Computed values

With r2SCAN meta-GGA, we obtain for a neutral Nb vacancy in Hf3Nb2C5 [C2/m] (30-atom cell) an average outward movement of the atoms coordinating the defect site of 0.103 Å and a maximum host-atom displacement Δr_max of 0.109 Å.
Calculations on a neutral Mg-on-Si antisite in Mg2SiO4 [Fd-3m] (56-atom cell, from the pure elements) with DFT (PBE) yield a formation energy E_f of 6.18 eV.
With SCAN, we obtain for TlI(001) [Fm3̄m] (d_slab = 3.6 Å) an E_vac − E_CBM of 2.57 eV. As measured, TlI (Cmcm) has an electron affinity of 3 eV (p-type).
With r2SCAN meta-GGA, we obtain for Y₂AlSi₂(100) [Immm] (d_slab = 8.1 Å) (remark: doubtful) a N(E) within ~0.2 eV of EF of 0.554 states/eV per atom.
With DFT (PBEsol), we obtain for Mo3Co2Si3 [Cmcm] a theoretical electronic band gap of 0.00 eV.
Calculations on Mg₃Sc(111) [Pm3̄m] (d_slab = 10.3 Å) with DFT (PBEsol) yield a N(E) within ~0.2 eV of EF of 0.961 states/eV per atom.
With r2SCAN meta-GGA, we obtain for SnO₂(100) [P4₂/nmc] (d_slab = 10.8 Å) a theoretical minimum direct energy gap of 0.938 eV. In experiments on bulk SnO2 (P42/mnm), the band gap is 3.47 eV (298 K).
Calculations on MoSSe [Pm] with PBE+D3(BJ) (remark: doubtful) yield an electron effective mass of 0.54 m₀.
Calculations on rock-salt KF(001) (d_slab = 21.2 Å) with DFT-LDA (remark: doubtful: it includes the strain energy of another functional's geometry) yield a surface formation energy of 0.29 J m-2.
With DFT (PBE), we obtain for Zn substituting for Tl in TlBiTe2 [R-3m] (1 in 7) a theoretical width of the largest electronic gap close to EF of 0.247 eV and a theoretical E_LUMO − E_HOMO of 0.000 eV.
With DFT (PBE), we obtain for neutral antisite Ta on the Mo sublattice in MoTaS₄ [P6̄m2] (simulation box of 24 atoms) a N(E) within ~0.4 eV of EF of 0.442 states/eV per atom.
With PBE+D3(BJ), we obtain for a nanosheet of Bi₂InSbTe₆ [Cm] (2L) an average nearest-neighbor distance of 3.022 Å, a thickness d from the bottommost to the topmost atom of 17.50 Å and a mean interlayer distance of 10.06 Å.
Calculations on the (010) surface of Al2GeSiO7 [Cm] (7.8 Å film) with DFT-LDA yield an E_vac − E_CBM of 4.77 eV.
Calculations on In₂AlPAs₂ [Cm] with DFT (PBE) yield a lowest zone-center optical phonon frequency (negative if imaginary) of 59.15 cm^-1.
Calculations on a nanosheet of beta-InSe (3L) with HSE06@PBE yield an ionization potential of 5.89 eV.
Calculations on Na₄Li₂MnCl₈ [I4/mmm] with r2SCAN meta-GGA yield a theoretical width of the largest electronic gap close to EF of 3.736 eV and a theoretical E_LUMO − E_HOMO of 3.736 eV.
Calculations on a slab cut parallel to the (001) plane of VPt₂ (~13 Å thick) with DFT (PBE) yield a unit-cell parameter a of 2.743 Å, a length of lattice vector b of 3.819 Å, an average nearest-neighbor distance of 2.705 Å and a thickness d from the bottommost to the topmost atom of 11.09 Å.
Calculations on a neutral N interstitial in InGaAl2N4 [P-42m] (64-atom cell) with DFT (PBEsol) yield a net μ_spin per cell of 1 μB and a maximum site-projected spin moment of 0.209 μB.
With DFT (PBEsol), we obtain for Pt₂Cu₃(101̄1) [R3̄m] (d_slab = 9.2 Å) an average nearest-neighbor distance of 2.498 Å, a film thickness t from the outermost nuclear positions of 8.001 Å and a minimum atomic pair distance r_min of 2.433 Å.
Calculations on the (11-20) surface of InGa2P3 [P3m1] (3.9 Å film) with DFT (PBEsol) yield an average nearest-neighbor distance of 2.323 Å, a film thickness t from the outermost nuclear positions of 2.705 Å and a minimum atomic pair distance r_min of 2.283 Å.
With vdW-DF-cx, we obtain for MgI₂O₆ [P3] a theoretical width of the largest electronic gap close to EF of 3.038 eV and a theoretical E_LUMO − E_HOMO of 3.038 eV.
With MACE-MPA-0 (machine-learned potential), we obtain for NiSi(010) [Pmmn] (d_slab = 4.9 Å) (remark: doubtful) a surface formation energy of 1.68 J m-2.
With DFT (PBE), we obtain for PdNi [C2/m] a net magnetic moment μ of 0.54 μB/atom.
With DFT (PBEsol), we obtain for the (001) surface of Ni2GeSi [P21] (4.6 Å film) a N(E) within ~0.2 eV of EF of 0.419 states/eV per atom.
Calculations on the (11-20) surface of Ag2GaSn [P-6m2] (8.1 Å film) with DFT (PBE) yield an average nearest-neighbor distance of 2.754 Å, a film thickness t from the outermost nuclear positions of 6.561 Å and a minimum atomic pair distance r_min of 2.653 Å.
Calculations on the neutral C self-interstitial in C [Fd3̄m] (54-atom cell, chemical potentials of the pure elements) with LCBOP (force field) yield a formation energy E_f of 10.51 eV.
Calculations on B1 InN with DFT (PBE) (remark: doubtful: it includes the strain energy of another functional's geometry) yield a formation energy from the elements of 0.32 eV atom⁻¹. In experiments on InN (P63mc), the formation enthalpy is -4.2 kcal/mol (298 K).
With r2SCAN0, we obtain for Sr₄Te₃S [Pm3̄m] a theoretical electronic band gap of 3.52 eV.
With DFT (PBE), we obtain for RuIr(112̄0) [R3̄m] (d_slab = 9.5 Å) a WF of 4.78 eV.
With DFT (PBE), we obtain for Si3Ge [P-4m2] a largest normal-mode wavenumber at the simulation cell's Brillouin-zone center of 477.5 cm^-1 and an enthalpy of mixing ΔH_mix with respect to pure Fd3̄m germanium and Fd3̄m silicon of 14.21 meV/atom.
Calculations on the (110) surface of ScGa [Pm-3m] (14.2 Å film) with DFT (PBE) yield an average nearest-neighbor distance of 2.903 Å, a film thickness t from the outermost nuclear positions of 12.04 Å and a minimum atomic pair distance r_min of 2.900 Å.
Calculations on a neutral vacant O site (next to 1 Mg and 3 Sc) in MgScAlO₄ [R3m] (simulation box of 28 atoms) with DFT (PBEsol) yield an average outward movement of the atoms coordinating the defect site of -0.012 Å and a maximum host-atom displacement Δr_max of 0.195 Å.